Q: What does HSE12s give for Hg₂MgSTe₂ [P3m1]?
A: The calculated smallest direct gap is 0.686 eV.

Q: What does r2SCAN meta-GGA give for CaZrTeO6 [P312]?
A: The lattice constant a is 5.375 Å, the lattice constant c is 4.938 Å, the density is 4.770 g/cm³ and the mean distance to the nearest neighbour is 2.004 Å.

Q: What does DFT-LDA give for CoNi4Al5 [P3m1]?
A: The volume is 12.1 Å³ per atom.

Task: estimate the DFT (PBEsol) result for AlCoRuTa [Pmmm].
Answer: orbital moment of the most magnetic element 0.044 μB

Task: estimate the r²SCAN+D4 result for C₁₄H₄S₁₂ [P1̄] (+1% uniaxial strain along [010]).
Answer: calculated smallest direct gap 1.391 eV

Task: estimate the r²SCAN+rVV10 result for ZrMnTe4 [P-3m1] (on the lattice of TiMnTe4).
Answer: mean distance to the nearest neighbour 2.783 Å and mean distance from the Zr site to its 6 nearest neighbours 2.879 Å

Task: estimate the r2SCAN meta-GGA result for Al₂Co₃Si [P4/mmm] (spins alternating (110) planes).
Answer: magnetic moment 0.00 μB per atom

Task: estimate the HSE06 hybrid DFT result for Pt4Zr4CN [C2/m] (on the lattice of Hf4Zr4CN).
Answer: calculated band gap 0.00 eV

Q: What does DFT (PBEsol) give for GaCa₂AgTe₄ [I4̄2m]?
A: The volume is 36.1 Å³ per atom.

Q: What does r²SCAN+D3(BJ) give for C₁₈H₁₂N₄ [P1̄]?
A: The calculated smallest direct gap is 1.646 eV.

Q: What does r2SCAN meta-GGA give for HgLi₂SiSe₃Te [Cc]?
A: The volume is 26.1 Å³ per atom.

Q: What does HLE17 give for FePt6Ni [P4/mmm]?
A: The density of states within about 0.4 eV of the Fermi level is 1.166 states/eV per atom, the spin polarisation near the Fermi level is -20.31 % and the largest spin moment on one atom is 3.381 μB.

Task: estimate the DFT (PBEsol) result for PdTaHf₂Si₄ [Pmm2].
Answer: volume 15.8 Å³ per atom

Task: estimate the HSE06 hybrid DFT result for Pb₂CaO₅ [P1̄].
Answer: calculated smallest direct gap 1.678 eV, hole mass (harmonic mean over directions) 1.499 m_e and median energy of the optical transitions 6.239 eV

Task: estimate the HSE06 hybrid DFT result for CaIrO₃ (calcium iridate) [P6₃22] (at 4 GPa).
Answer: density of states within about 0.2 eV of the Fermi level 0.370 states/eV per atom

Task: estimate the SevenNet-0 (machine-learned potential) result for CoMn₇ [R3̄m].
Answer: volume 11.0 Å³ per atom

Q: What does PET-OMat-S (machine-learned potential) give for Ga₄Ir₃Mn [Im3̄m] (remark: not the ground state)?
A: The longitudinal speed of sound in a polycrystal is 4.266 km/s, the transverse speed of sound in a polycrystal is 2.117 km/s and the elastic Debye temperature is 294.3 K.

Task: estimate the HSE06 hybrid DFT result for Ga₃InLa₄O₁₂ [P1̄].
Answer: density 7.180 g/cm³, mean distance to the nearest neighbour 2.069 Å, lattice constant a 5.560 Å, lattice constant b 5.628 Å, lattice constant c 7.920 Å and mean distance from the In site to its 6 nearest neighbours 2.130 Å

Task: estimate the r2SCAN meta-GGA result for LuScSb [I4/mmm].
Answer: lowest optical phonon at the zone centre (negative if imaginary) 68.48 cm⁻¹

Task: estimate the mBJ result for In₂MoNaF₆ [Fm3̄m].
Answer: electron effective mass 0.54 electron masses

Task: estimate the vdW-DF-C09 result for TiTa₂SiC₄ [P3m1] (+2% biaxial strain in the (10-10) plane).
Answer: calculated band gap 0.00 eV

Q: What does HSE06 hybrid DFT give for Si₄CSn₃ [Pmm2] (remark: doubtful: it includes the strain energy of another functional's geometry)?
A: The formation energy is 0.41 eV per atom.

Task: estimate the r2SCAN meta-GGA result for PbMg2Se2Te [Immm] (+2.25% uniaxial strain along [001], other dimensions held).
Answer: hole mass (harmonic mean over directions) 0.150 m_e, energy relative to the unstrained cell 4.119 meV/atom and uniaxial stress, positive in tension 2.238 GPa

Q: What does HSE06 hybrid DFT give for AlMo₃C₂ MAX phase?
A: The calculated band gap is 0.00 eV.